DFT results

crystal  symmetry  theory  result
monoclinic Sr$_2$YUS$_6$  P2$_1$/c, monoclinic  r²SCAN+rVV10  abs(m$_{spin}$) on U (SOC) 1.07 μ_B
monoclinic AmB$_4$O$_8$  C2/c, monoclinic  DFT-r2SCAN  abs(m$_{spin}$) on Am (SOC) 4.64 μ_B; total spin mag. moment incl. SO coupling 4.86 μB per formula unit
Mg4PuN5  I4/m  DFT-r2SCAN  abs(m$_{spin}$) on Pu (SOC) 1.14 μ_B
Ca2TiTaO6  C2/m  r²SCAN+U  abs(m$_{spin}$) on Ti (SOC) 0.65 μ_B
Eu2Pt2O7  Fd-3m  DFT-r2SCAN  abs(m$_{spin}$) on Eu (SOC) 5.91 μ_B; total spin mag. moment incl. SO coupling 11.98 μB per formula unit
trigonal CoCuSb$_2$  P$\bar{3}$m1, trigonal  DFT-r2SCAN  abs(m$_{spin}$) on Co (SOC) 0.24 μ_B; total spin mag. moment incl. SO coupling 0.25 μB per formula unit
orthorhombic BaCuPuSe$_3$  Cmcm, orthorhombic  r²SCAN+rVV10  abs(m$_{spin}$) on Pu (SOC) 4.62 μ_B
V2CrIrN  P4/mmm  DFT-r2SCAN  abs(m$_{spin}$) on Cr (SOC) 1.79 μ_B; total spin mag. moment incl. SO coupling 0.21 μB per formula unit
RbNaTaBr6  P-31c  r²SCAN+rVV10  abs(m$_{spin}$) on Ta (SOC) 0.60 μ_B; total spin mag. moment incl. SO coupling 0.98 μB per formula unit
trigonal LiTlNpCl$_6$  P$\bar{3}$1c, trigonal  r²SCAN+U  abs(m$_{spin}$) on Np (SOC) 2.73 μ_B; total spin mag. moment incl. SO coupling 2.87 μB per formula unit
trigonal BiFeIO$_6$  P$\bar{3}$1c, trigonal  DFT-r2SCAN  abs(m$_{spin}$) on Fe (SOC) 3.78 μ_B
GdPtGe2  Immm  DFT-r2SCAN  abs(m$_{spin}$) on Gd (SOC) 7.06 μ_B